DFT results

According to rev-vdW-DF2//r2SCAN+rVV10, the reaction Ru(chd)(CO)2* + H2 → Ru(chd)(CO)2(H2) (which leaves the surface) on methylated amorphous SiO2 (a model of SiOCH), with 2.8 Si-CH3 and 1.4 OH per nm², carrying the product of Ru(chd)(CO)3 → Ru(chd)(CO)2* + CO (1.45 nm² of surface per supercell) (remark: not checked against measurements; one patch of a glass that a learned potential made; the slab may have a lower form) has an activation energy from the adsorbed state of 0.32 eV, an apparent activation energy relative to the separated reactants of 0.23 eV, a reaction energy before product desorption, relative to the separated reactants of -0.34 eV, an overall energy change of reaction from isolated reactants to isolated products of 0.15 eV and a ΔE_des (gaseous product) of 0.49 eV. At the HSE06-D3(BJ)//r2SCAN+rVV10 level, the reaction GeH3C4H9(g) → GeH2C4H9* + H* (dissociative adsorption) at the two atoms of one dimer (bare Si and bare Si) on H-terminated Si(001)-2×1 (except at the reaction site) (simulation box cross-sectional area: 2.36 nm2) (remark: r2SCAN+rVV10 missed its lab check on barriers) shows an energy barrier relative to the adsorbed reactants of 0.23 eV, an energy of the transition state with respect to the infinitely separated reactants of -0.55 eV, a reverse barrier height of 2.28 eV and an overall reaction barrier, taken as the largest uphill energy difference from any earlier to any later state of 0.23 eV.